DFT results

At the HSE06 hybrid DFT level, ZrTiNbSb (I4/mmm) shows a formation energy of -0.42 eV per atom. According to DFT-LDA, Pt4Ag3 (R3, #146) (remark: doubtful: it includes the strain energy of another functional's geometry) has a formation energy of 0.04 eV per atom.